First-principles data

formula, symmetry, case, method, density of electronic states g(E) within roughly 0.4 eV on either side of the Fermi level [states/eV per atom]
Cd3SnS4, P4/mmm, "neutral S vacancy (next to 5 Cd and 1 Sn), 32-atom cell", DFT (LDA), 0.155
Au3CuIn2Sn6, P-3m1, -, rev-vdW-DF2, 0.408